Calculated properties

We ran r2SCAN meta-GGA on Ti3CN2 (No. 71) (biaxially strained by +2.4% in the (010) plane) and found that its calculated band gap Eg is 0.00 eV. When MgCu4Sn (No. 216) is calculated with optB88-vdW, the calculated band gap Eg is 0.00 eV. In experiments on TaNO (P21/c), the band gap is 2.5 eV. We ran HSE06@PBE on β-TaNO (No. 14) and found that its calculated band gap Eg is 3.30 eV. We ran DFT (PBEsol) on HfZr2TiO8 (No. 82) ((001) in-plane biaxial strain of +3%, no out-of-plane cell relaxation) and found that its calculated band gap Eg is 3.21 eV.